Calculated properties

Q: What does DD-r2SCANH give for potassium trichloride (KCl3) (space group P-3c1)?
A: The computed band gap is 5.0 eV.